EuNi₂Ge₂ in I4/mmm, -1.5% uniaxial strain along [110], other dimensions held by GGA-PBE (remark: doubtful) → density of states within about 0.2 eV of the Fermi level 1.311 states/eV per atom, spin polarisation near the Fermi level 44.87 %
HfTi2V2N5 in R3m, +1.6% biaxial strain in the (0001) plane by rev-vdW-DF2 → density of states within about 0.2 eV of the Fermi level 0.641 states/eV per atom
ordered Ta₁.₅Nb₁.₅Sb in Pmm2 by revPBE (remark: doubtful) → density of states within about 0.2 eV of the Fermi level 0.425 states/eV per atom
FeSi in P213, on the lattice of RuSi by PW91 → density of states within about 0.2 eV of the Fermi level 0.878 states/eV per atom, spin polarisation near the Fermi level -73.43 %, largest spin moment on one atom 1.159 μB